Simulation summary

compound, symmetry, functional, result
Zr5Sn3P, P63/mcm, r2SCAN meta-GGA, D_calc 7.34 g/cm³; E_hull (compound itself excluded from the hull) -72 meV/atom; E_coh 5.55 eV atom⁻¹; density of states at the Fermi energy 0.42 per eV per atom
BaZn2O3, Cmc21, HSE06 hybrid DFT, calculated minimum direct band gap 3.55 eV; calculated band gap including spin-orbit coupling 3.54 eV
stibnite-type BiSbSe3, -, r²SCAN+rVV10, D_calc 6.64 g/cm³; E_hull (compound itself excluded from the hull) 10 meV/atom; E_coh 3.03 eV atom⁻¹
Zn2SnSiN4, No. 31, HSE06 hybrid DFT, calculated minimum direct band gap 2.59 eV; D_calc 5.90 g/cm³